Calculated properties

Task: estimate the PBE result for Hf2N (P42/mnm, #136) ((110) in-plane biaxial strain of +2.4%, no out-of-plane cell relaxation).
Answer: density of states within about 0.2 eV of the Fermi level 0.434 states/eV per atom

Task: estimate the PET-OMAD-S (machine-learned potential) result for Ga6InAlN8 (P-42m, #111) ((001) plane strained biaxially by +0.5%).
Answer: volume 12 Å³/atom

Q: What does PBE give for Cs2Se5 (P212121)?
A: The volume is 40 Å³/atom.

Task: estimate the r2SCAN result for an isolated sheet of MoReS4.
Answer: work function 4.5 eV

Task: estimate the PBE result for MnRhSb6 (C2/m, #12).
Answer: calculated band gap 0.0 eV

Task: estimate the PBEsol result for MnHg2Ga2 (Fmmm, #69) ((001) in-plane biaxial strain of -3.6%, no out-of-plane cell relaxation) (remark: not the ground state).
Answer: density of states within about 0.2 eV of the Fermi level 0.528 states/eV per atom, spin polarisation near the Fermi level -94.21 %, largest spin moment on one atom 1.163 μB, energy relative to the unstrained cell 39.04 meV/atom and mean in-plane stress, positive in tension -9.543 GPa

Q: What does LAK give for Zn3As2 (Pn-3m) (remark: doubtful)?
A: The density of states within about 0.2 eV of the Fermi level is 0.100 states/eV per atom.

Task: estimate the PBEsol result for MoRu2Al (Fm-3m, #225).
Answer: density 9.742 g/cm³, mean distance to the nearest neighbour 2.620 Å, lattice constant a 6.052 Å and mean distance from the Mo site to its 8 nearest neighbours 2.620 Å

Task: estimate the PET-MAD-S 1.6 (machine-learned potential) result for YSc4N5 (I4/m, #87) ((110) plane strained biaxially by +1%).
Answer: lowest optical phonon at the zone centre (negative if imaginary) 197.5 cm⁻¹

Task: estimate the PET-OMat-S+D3(BJ) (machine-learned potential) result for ordered Si0.5Ge2.5P4 (Cc, #9).
Answer: formation energy 0.1 eV/atom

Q: What does PBEsol give for ordered Pd2Ge0.5Si0.5 (P-6m2, #187)?
A: The density of states within about 0.2 eV of the Fermi level is 0.472 states/eV per atom.

Task: estimate the PBE result for Sn (R-3, #148).
Answer: density of states within about 0.2 eV of the Fermi level 0.184 states/eV per atom

Q: What does PBE give for MgCr2O4 (Cmc21, #36) (remark: doubtful)?
A: The hole mass (harmonic mean over directions) is 8.587 m_e.

Q: What does PBEsol give for Ba2AlTaO6 (P4/mmm) (+2% biaxial strain in the (001) plane) (remark: doubtful)?
A: The static dielectric constant is 103.

Task: estimate the PBEsol result for Ni2ZnGe (Fm-3m, #225) (pressure: 1.5 GPa).
Answer: volume 12 Å³/atom

Q: What does PBEsol give for Si5C3Ge2 (I-4m2) (+1.6% biaxial strain in the (001) plane)?
A: The density of states within about 0.2 eV of the Fermi level is 0.196 states/eV per atom and the mean in-plane stress, positive in tension is 2.376 GPa.